* S diffusion along the Σ5 (310)[001] symmetric tilt grain boundary in fcc Ag: PBEsol (remark: the same calculation in r2SCAN missed its lab check) migration barrier of the pair of substitutional S and a vacancy on Ag sites (along [001]) 0.40 eV, migration barrier of the pair of substitutional S and a vacancy on Ag sites (along [1-30]) 0.57 eV, migration barrier of the S interstitial or interstitialcy (along [001]) 0.33 eV